Computed values

| formula | case | theory | remark | result |
|---|---|---|---|---|
| F_O in a-InGaZnO$_4$ (cooling rate 3 K/ps) | nearest neighbors of the original O atom: Ga (1.90 Å), Zn (1.92 Å), Zn (2.01 Å), In (2.30 Å) | r2SCAN meta-GGA | a learned potential made the glass; not checked against measurements; one site in one model | ΔE for filling V_O with ½F$_2$ (q = 0 → +1, E$_F$ = E$_{CBM}$, negative if favorable) -4.54 eV; ΔE for filling V_O with ½F$_2$ (q = +2 → +1, E$_F$ = E$_{CBM}$, negative if favorable) -4.03 eV |
| a-SiO$_2$ slab with 4.1 surface OH per nm² | reaction C3H9Si* + H2 → C3H10Si + H* at a full inhibitor layer of (dimethylamino)trimethylsilane (bound by SiMe3(NMe2) + H* → SiC3H9* + C2H7N; 2.8 per nm²), 1.45 nm² supercell, gas pressure 10 Pa | transition-state theory on HSE06-D3(BJ)//r2SCAN+rVV10 | r2SCAN+rVV10 missed its lab check on layers' densities and losses; one patch of a glass that a learned potential made; the slab has a lower form | Arrhenius activation energy at 250 °C, relative to the adsorbed state 2.46 eV; log10 of the first-order rate constant for reaction of the adsorbed species, in s⁻¹, at 250 °C -14.6; lg(k$_{rev}$/s⁻¹), T = 250 °C -3.8; log10 of the rate coefficient for desorption of the gaseous product in s⁻¹ at 250 °C 12.7; base-10 logarithm of the reactive sticking coefficient, 250 °C -26.3 |